Simulation summary

MgPd [#221], cell parameters taken from MgAu | EAM (force field) | single-crystal elastic constant C11 53.93 GPa | single-crystal elastic constant C12 66.90 GPa | single-crystal elastic constant C44 52.20 GPa
tetragonal SrC$_{2}$ [#139] | PBE | single-crystal elastic constant C11 83.11 GPa | single-crystal elastic constant C12 27.49 GPa | single-crystal elastic constant C13 16.29 GPa | single-crystal elastic constant C33 177.1 GPa | single-crystal elastic constant C44 -3.18 GPa
HfSiC$_{2}$ [#160] | PBE | single-crystal elastic constant C11 284.1 GPa | single-crystal elastic constant C12 89.81 GPa | single-crystal elastic constant C13 94.13 GPa | single-crystal elastic constant C33 361.1 GPa | single-crystal elastic constant C44 -2.77 GPa
ordered Mg$_{0.5}$Zn$_{0.5}$Ni [#225] | PET-OMat-S (machine-learned potential) | single-crystal elastic constant C11 115.0 GPa | single-crystal elastic constant C12 116.6 GPa | single-crystal elastic constant C44 86.62 GPa